First-principles data

| compound | system | method | Bader atomic charge q(Pd) in the electronic ground state [e] | QTAIM charge of Pd in the presence of the core hole, including the hole's charge [e] |
|---|---|---|---|---|
| pristine Pd(111) | surface Pd atom (bonded to 9 Pd, and to C of the adsorbate; 0.2 Å above the adsorbate-free surface's top heavy atom) beside intact adsorbed pyridine, adsorbate coverage of 0.95 per nm² | r2SCAN on r2SCAN+rVV10 geometries | 0.05 | 0.24 |